DFT results

When a Zn atom (neighbours O at 1.91, 1.96, 2.01 and 2.08 Å; nearest metal Zn at 3.11 Å) in reduced-density amorphous InGaZnO4 (ρ = 5.24 g cm⁻³) (pristine, quenched model 4) is calculated with r2SCAN (remark: not checked against measurements; a learned potential made the glass), the ΔE_B(Zn 1s, initial state) with respect to the pristine-film Zn average is -0.42 eV.